DFT results

Q: What does OFR2 give for ZrNb5N6 (R32, no. 155)?
A: The E_f is -1.44 eV/atom.

Q: What does HSE06 hybrid DFT give for Zr2AlB6 (R-3m, no. 166) (remark: doubtful: it includes the strain energy of another functional's geometry)?
A: The E_f is -0.69 eV/atom.